We ran BEEF-vdW on the (110) surface of CoNiZn2 (Fm-3m) (4.0 Å film) and found that its work function is 4.46 eV.
We ran r²SCAN on the (110) surface of Mg3La4Co2 (P2/m) (9.9 Å film) and found that its work function is 2.79 eV.
We ran optB86b-vdW on the (100) surface of CoPtNi2 (I4/mmm) (9.0 Å film) and found that its work function is 5.20 eV.
When the (100) surface of CaTiIr2Ge (I-4m2) (8.1 Å film) is calculated with r2SCAN+D3(BJ)+SOC, the work function is 3.72 eV.